elementary step SiH4(ads) + F(ads) → SiH3(ads) + HF(ads) on tetragonal MoSi2(112) with Si termination
functional: r²SCAN+rVV10//rev-vdW-DF2
remark: the same calculation in rev-vdW-DF2 missed its lab check
E_act vs. separately adsorbed reactants: 2.02 eV